DFT results

BaNiSn2 (space group R-3m) | GGA-PBEsol (remark: without LO-TO splitting) | top zone-centre optical mode 186 cm-1
Pt5Al (space group C2/m), (110) surface, 10.9 Å film | r2SCAN+SOC | workfunction 5.11 eV
InGa5P3As3 (space group Pmm2), Sn substituting for As (site 1 of 2), 1 in 6 | GGA-PBEsol | substitution energy 1.48 eV
Mg4HfSnO8 (space group F-43m), Bi_Sn center, 1/4 substitution | MS-PBEl | total spin moment per cell 0.999 Bohr magnetons | largest atomic spin magnetic moment 0.174 Bohr magnetons
(100) V5Al2 surface (space group C2/m), 4.6 Å thin film | LDA | workfunction 4.02 eV
MnB2TiO6 (space group R-3), Al_B center, 12.5% Al doping | r2SCAN+rVV10 | total spin moment per cell 20 Bohr magnetons | largest atomic spin magnetic moment 4.417 Bohr magnetons
MnTiF6 (manganese hexafluorotitanate) (space group Fm-3m), (001) surface plane, 15.8 Å thin film | HISS | E_vac − E_VBM 9.33 eV
Hf4SiP (space group P4/mcc), (101) surface, 4.0 Å film | r2SCAN+SOC | DOS within ~0.2 eV of E_F 0.686 states/eV per atom
V3Si (trivanadium silicide) (space group C2) | GGA-PBEsol | DOS within ~0.4 eV of E_F 0.873 states/eV per atom
CoNi3Cu2Al6 (space group Amm2), Si substituting for Al (next to 6 Al, 2 Cu and 6 Ni), 1 in 12 | r²SCAN | DOS within ~0.4 eV of E_F 0.358 states/eV per atom
(11-20) GaAl3N2P2 surface (space group P3m1), 8.7 Å thin film | GAM | E_vac − E_CBM 3.85 eV
HfTiMoNi, film with its surfaces parallel to the (110) planes, thickness t ≈ 9 Å | r²SCAN | workfunction 4.37 eV
CsCuAs (space group P-1) | HSE | DOS within ~0.4 eV of E_F 0.458 states/eV per atom
(010) Mg2MnGaN4 surface (space group Pmn21), 11.4 Å thin film | r²SCAN | specific surface energy 1.38 J/m2
MnGaSn (space group I4/mmm), (001) surface, 18.3 Å film | PBEsol+SOC | net spin moment 0.75 Bohr magnetons per atom
(101) ε-dititanium nitride surface (space group P42/mnm), 10.2 Å thin film | N12 (remark: doubtful: it includes the strain energy of another functional's geometry) | specific surface energy 2.75 J/m2
B2 osmium monosilicide | HSE | DOS within ~0.4 eV of E_F 0.105 states/eV per atom
CdFeGe2O6 (space group C2/c) | r²SCAN | mean nearest-neighbour (NN) distance of cadmium for a coordination number of 8 2.529 Å
LaAu2AgAl2 (space group P-3m1) | PET-OMAD-S (machine-learned potential) | formation energy -0.58 eV atom⁻¹
Mg3CdZn2Se6 (space group Cm), P_Se center (site 2 of 6), 1/18 substitution | HSE06+SOC (remark: doubtful: a hybrid seldom loses a moment, so this one has probably kept a false state from its start) | theoretical maximum bandgap in the neighbourhood of the Fermi energy 1.719 eV | total spin moment per cell 0.087 Bohr magnetons | largest atomic spin magnetic moment 0.011 Bohr magnetons
Sr2Pt3AgAl4 (space group P-4m2) | HSE | DOS within ~0.4 eV of E_F 0.435 states/eV per atom
Ba2AlTe4 (space group P21/m), V_Ba^0 center (8-fold site), 28-site supercell, all Δμ = 0 relative to the elemental phases | HSE (remark: doubtful: it includes the strain energy of another functional's geometry) | defect formation enthalpy ΔH_f 5.98 eV
SrNi2Ge (space group P63/mmc) | LDA | DOS within ~0.4 eV of E_F 0.626 states/eV per atom
Ni5Al (space group Cmmm), Pt substituting for Ni (site 2 of 3), 1 in 30 | PBEsol+DMFT | largest persistent d-electron local moment in the paramagnet 0.200 Bohr magnetons | maximum instantaneous local moment of a d shell 1.022 Bohr magnetons